Calculated properties

1. orthorhombic ordered Ga0.5Al0.5Sb(0 1 0) surface (Pmc2_1, No. 26), slab thickness = 22.5 Å: DFT (PBEsol) calculated lowest direct band-gap energy E_dir 0.602 eV
2. wurtzite BN(10-10) surface, slab thickness = 6.6 Å: PW91 (remark: doubtful: it includes the strain energy of another functional's geometry) surface energy σ 0.30 J m⁻²